First-principles data

Calculations on VF2 (P42/mnm) (+1% biaxial strain in the (001) plane, other dimensions held) with PBEsol yield a computed band gap of 0.5 eV. Calculations on monoclinic Sn3SiO8 (C2/m, no. 12) with optB88-vdW yield a computed band gap of 1.1 eV. With optB86b-vdW, we obtain for GeSiO4 (P21) a computed band gap of 3.8 eV. With PBE0@PBE, we obtain for 4H-SiC (P63mc, no. 186) (-1% biaxial strain in the (11-20) plane) a computed band gap of 3.8 eV. When unstrained SiC (4H, P63mc) is measured, the band gap is 3.3 eV (indirect).